* indium phosphide (InP) (space group P-6m2, no. 187): GGA-PBE electronic density of states near the Fermi level (within about 0.2 eV) 0.494 states/eV per atom, mean carrier speed at the Fermi energy 8.392 10⁵ m/s, VRH shear modulus G 21.61 GPa, polycrystalline Young's modulus (Hill) 58.31 GPa, total-energy difference E − E_R-3m 306.9 meV/atom; vs observed: InP (F-43m): shear modulus = 33 GPa, Young's modulus = 86 GPa
* chromium nickel selenide (CrNiSe2) (space group P-3m1, no. 164), at 5 GPa: r2SCAN meta-GGA electronic density of states near the Fermi level (within about 0.2 eV) 0.316 states/eV per atom, mean carrier speed at the Fermi energy 3.513 10⁵ m/s, spin polarization P close to the Fermi level 99.08 %, maximum local spin moment 3.101 μB